Formula & Symmetry & System & Theory & Remark & Result \\
\hline
rutile germanium dioxide & P4$_2$/mnm & interstitial copper atom, in the lowest form on its migration path & HSE06 & not checked against measurements & relaxation volume in charge state +2 with the Fermi level at the valence band maximum 16.0 Å³; ΔV$_{rel}$ (q = +2, E$_F$ = E$_C$) 32.9 Å³ \\
3C-SiC & F-43m & Al on Si's site, in its lowest form at each charge & DD-r2SCAN & not checked against measurements & relaxation volume of the defect with charge 0 3.7 Å³; rate of change of formation energy with (001) in-plane biaxial tensile strain at charge 0 -73 meV/%; strain derivative of the defect formation energy for uniaxial stress along [110] (tensile strain positive), charge state 0, minimum over defect orientations -61 meV/%; dE_f/dε for uniaxial stress ∥ [110] (ε > 0 in tension, q = 0, max. over orientations) -17 meV/% \\
2H-aluminum nitride & - & vacancy–oxygen defect pair (V$_{\mathrm{N}}$–O$_{\mathrm{N}}$), in the lowest form on its migration path & PBEsol & the pair may not be bound; a rival form or path lies close; not checked against measurements & relaxation volume in charge state +2 with the Fermi level at the valence band maximum -0.6 Å³; ΔV$_{rel}$ (q = +2, E$_F$ = E$_C$) 12.6 Å³ \\
Au (gold) & Fm$\bar{3}$m & interstitial nitrogen atom & r2SCAN & - & defect relaxation volume (216-site supercell) 14.7 Å³; minimum interatomic distance between the defect atom and Au 2.07 Å; Q$_{Bader}$(N), defect atom -0.79 e \\
InGaZnO$_4$ (IGZO) & P2/m & vacancy–aluminum defect pair (V$_{\mathrm{In}}$–Al$_{\mathrm{Zn}}$), with its cations ordered, in its lowest form at each charge & HSEsol & not checked against measurements & relaxation volume in charge state -1 with the Fermi level at the valence band maximum -3.6 Å³; ΔV$_{rel}$ (q = -1, E$_F$ = E$_C$) -7.2 Å³ \\
ZrSiO4 & I41/amd & interstitial F, in the lowest form on its migration path & r2SCAN & a rival form or path lies close; not checked against measurements & relaxation volume in charge state -1 with the Fermi level at the valence band maximum 3.4 Å³; ΔV$_{rel}$ (q = -1, E$_F$ = E$_C$) -1.0 Å³ \\
sapphire (alumina) & - & magnesium–fluorine defect pair (Mg$_{\mathrm{Al}}$–F$_{\mathrm{O}}$), in its lowest form at each charge & r2SCAN & the pair may not be bound; not checked against measurements & relaxation volume in charge state -2 with the Fermi level at the valence band maximum 11.3 Å³; ΔV$_{rel}$ (q = -2, E$_F$ = E$_C$) -4.6 Å³; gradient of formation energy against tensile biaxial strain, (001) plane, charge -2, p-type limit (E$_F$ at VBM) -493 meV/%; minimum ∂E$_{form}$/∂ε over orientations, uniaxial tension along [100] with lateral relaxation, charge state -2, Fermi level at E$_v$ -193 meV/%; upper limit over orientations of the formation energy vs. tensile strain slope, uniaxial stress along [100], charge -2, Fermi energy at the valence band edge -159 meV/% \\
beta-nickel monoaluminide & - & vanadium replacing aluminum & PBEsol & not checked against measurements & trace of the relaxation volume tensor 0.6 Å³; strain derivative of the formation energy under tensile biaxial strain in the (001) plane -5 meV/%; slope of defect formation energy vs. axial tensile strain, uniaxial stress in the [100] direction -1 meV/% \\
bixbyite indium oxide & - & interstitial chlorine atom, in the lowest form on its migration path & HSE06 & a rival form or path lies close; not checked against measurements & relaxation volume in charge state +1 with the Fermi level at the valence band maximum 20.6 Å³; ΔV$_{rel}$ (q = +1, E$_F$ = E$_C$) 26.6 Å³ \\
β-Si3N4 & P63/m & O on N's site next to interstitial O, in its lowest form at each charge & HSE06 & not checked against measurements & relaxation volume of the defect with charge 0 3.1 Å³ \\
quartz (silica) & P3$_2$21 & iridium replacing silicon, in its lowest form at each charge & r2SCAN & not checked against measurements & relaxation volume of the defect with charge 0 35.7 Å³ \\
bixbyite yttrium oxide & - & copper replacing yttrium, in its lowest form at each charge & r2SCAN & not checked against measurements & relaxation volume of the defect with charge 0 -12.2 Å³ \\
diamond cubic Si & Fd-3m & interstitial vanadium (V, which isn't a vacancy), in its lowest form at each charge & HSE06 & - & relaxation volume in charge state +2 with the Fermi level at the valence band maximum 8.6 Å³; ΔV$_{rel}$ (q = +2, E$_F$ = E$_C$) 2.9 Å³; gradient of formation energy against tensile biaxial strain, (001) plane, charge +2, p-type limit (E$_F$ at VBM) -66 meV/%; strain derivative of the defect formation energy under uniaxial tension along [110], charge state +2, Fermi level at the VBM -31 meV/% \\
cubic diamond (carbon) & - & substitutional tungsten, in its lowest form at each charge & DD-r2SCAN & - & relaxation volume of the defect with charge 0 15.2 Å³; rate of change of formation energy with (001) in-plane biaxial tensile strain at charge 0 -795 meV/%; dE_f/dε (uniaxial stress ∥ [110], tensile ε > 0, q = 0) -393 meV/% \\
m-hafnium oxide & - & interstitial carbon atom, in its lowest form at each charge & r2SCAN & not checked against measurements & relaxation volume in charge state +2 with the Fermi level at the valence band maximum 4.9 Å³; ΔV$_{rel}$ (q = +2, E$_F$ = E$_C$) 6.6 Å³; gradient of formation energy against tensile biaxial strain, (001) plane, charge +2, p-type limit (E$_F$ at VBM) -126 meV/%; strain derivative of the defect formation energy under uniaxial tension along [100], charge state +2, Fermi level at the VBM 5 meV/% \\
rhombohedral LaAlO3 & R-3c & vacancy of Al, in its lowest form at each charge & HSE06 & rough, as the host's stress is far from linear; not checked against measurements & relaxation volume in charge state -3 with the Fermi level at the valence band maximum 9.9 Å³; ΔV$_{rel}$ (q = -3, E$_F$ = E$_C$) 14.2 Å³; gradient of formation energy against tensile biaxial strain, (001) plane, charge -3, p-type limit (E$_F$ at VBM) -179 meV/%; strain derivative of the defect formation energy under uniaxial tension along [100], charge state -3, Fermi level at the VBM -39 meV/% \\
Al$_3$Pt$_2$ & P$\bar{3}$m1 & aluminum vacancy, site of multiplicity 1 and symmetry -3m. & r2SCAN & - & defect relaxation volume (135-site supercell) -5.5 Å³ \\
wurtzite gallium nitride & - & ruthenium replacing gallium, in its lowest form at each charge & r2SCAN & not checked against measurements & relaxation volume in charge state +1 with the Fermi level at the valence band maximum 3.2 Å³; ΔV$_{rel}$ (q = +1, E$_F$ = E$_C$) 8.9 Å³; gradient of formation energy against tensile biaxial strain, (001) plane, charge +1, p-type limit (E$_F$ at VBM) -102 meV/%; strain derivative of the defect formation energy under uniaxial tension along [100], charge state +1, Fermi level at the VBM -34 meV/% \\
orthorhombic nickel monosilicide & Pnma & vacancy–aluminum defect pair (V$_{\mathrm{Ni}}$–Al$_{\mathrm{Ni}}$), in the lowest form on its migration path & RPBE & a rival form or path lies close; not checked against measurements & trace of the relaxation volume tensor 1.8 Å³ \\
diamond-cubic Ge & Fd-3m & In on Ge's site, in its lowest form at each charge & r2SCAN & - & relaxation volume in charge state -1 with the Fermi level at the valence band maximum 11.4 Å³; ΔV$_{rel}$ (q = -1, E$_F$ = E$_C$) 3.9 Å³; gradient of formation energy against tensile biaxial strain, (001) plane, charge -1, p-type limit (E$_F$ at VBM) -66 meV/%; strain derivative of the defect formation energy under uniaxial tension along [110], charge state -1, Fermi level at the VBM -33 meV/% \\
NiSi$_2$ (nickel disilicide) & Fm$\bar{3}$m & tin replacing silicon & RPBE & not checked against measurements & trace of the relaxation volume tensor 12.1 Å³; strain derivative of the formation energy under tensile biaxial strain in the (001) plane -60 meV/%; slope of defect formation energy vs. axial tensile strain, uniaxial stress in the [100] direction -18 meV/% \\
Al$_3$Cu$_2$ & P$\bar{3}$m1 & aluminum vacancy, site of multiplicity 2 and symmetry 3m. & r2SCAN & - & defect relaxation volume (135-site supercell) -4.7 Å³ \\
HfAl$_3$ & I4/mmm & interstitial nitrogen atom, D022 structure & r2SCAN & - & defect relaxation volume (256-site supercell) 6.4 Å³; minimum interatomic distance between the defect atom and Al 1.99 Å; Q$_{Bader}$(N), defect atom -2.44 e \\
Ru & P63/mmc & N migration by the interstitial mechanism, at the highest saddle for diffusion along [001], N next to 3 Ru & r2SCAN & rough, from a coarse k-mesh & trace of the relaxation volume tensor 9.9 Å³ \\
A-type lanthanum oxide & - & interstitial zinc atom, in the lowest form on its migration path & PBEsol & not checked against measurements & relaxation volume of the defect with charge 0 10.3 Å³ \\
fcc Ir & Fm-3m & Ru on Ir's site next to a vacancy of Ir, in the lowest form on its migration path & RPBE & a rival form or path lies close; the same calculation in PBEsol missed its lab check & trace of the relaxation volume tensor -6.2 Å³ \\
B3 aluminum arsenide & - & arsenic–aluminum divacancy (V$_{\mathrm{As}}$–V$_{\mathrm{Al}}$), in its lowest form at each charge & HSE06 & not checked against measurements & relaxation volume in charge state -2 with the Fermi level at the valence band maximum -27.2 Å³; ΔV$_{rel}$ (q = -2, E$_F$ = E$_C$) -20.3 Å³; gradient of formation energy against tensile biaxial strain, (001) plane, charge -2, p-type limit (E$_F$ at VBM) 135 meV/%; minimum ∂E$_{form}$/∂ε over orientations, uniaxial tension along [110] with lateral relaxation, charge state -2, Fermi level at E$_v$ 47 meV/%; upper limit over orientations of the formation energy vs. tensile strain slope, uniaxial stress along [110], charge -2, Fermi energy at the valence band edge 85 meV/% \\
WSi$_2$ (tungsten disilicide) & I4/mmm & titanium replacing silicon & r2SCAN & - & defect relaxation volume (225-site supercell) 5.6 Å³; minimum interatomic distance between the defect atom and Si 2.60 Å; Q$_{Bader}$(Ti), defect atom 1.33 e \\
ordered Hf$_{0.5}$Zr$_{0.5}$O$_2$ & Pc & rhodium replacing hafnium, an ordered alloy, in its lowest form at each charge & HSE06 & not checked against measurements & relaxation volume in charge state -1 with the Fermi level at the valence band maximum 1.2 Å³; ΔV$_{rel}$ (q = -1, E$_F$ = E$_C$) -0.6 Å³; gradient of formation energy against tensile biaxial strain, (001) plane, charge -1, p-type limit (E$_F$ at VBM) -3 meV/%; strain derivative of the defect formation energy under uniaxial tension along [100], charge state -1, Fermi level at the VBM 0 meV/% \\
cubic boron nitride & - & oxygen replacing nitrogen, in its lowest form at each charge & DD-r2SCAN & not checked against measurements & relaxation volume in charge state +1 with the Fermi level at the valence band maximum 0.4 Å³; ΔV$_{rel}$ (q = +1, E$_F$ = E$_C$) 1.0 Å³; gradient of formation energy against tensile biaxial strain, (001) plane, charge +1, p-type limit (E$_F$ at VBM) -15 meV/%; strain derivative of the defect formation energy under uniaxial tension along [110], charge state +1, Fermi level at the VBM -8 meV/% \\
monoclinic gallium oxide & - & silicon–carbon defect pair (Si$_{\mathrm{Ga}}$–C$_{\mathrm{O}}$), in its lowest form at each charge & DD-r2SCAN & not checked against measurements & relaxation volume of the defect with charge 0 0.1 Å³ \\
rock-salt TiC & Fm-3m & Au on Ti's site & r2SCAN & not checked against measurements & trace of the relaxation volume tensor 3.2 Å³; strain derivative of the formation energy under tensile biaxial strain in the (001) plane -80 meV/%; slope of defect formation energy vs. axial tensile strain, uniaxial stress in the [100] direction -32 meV/% \\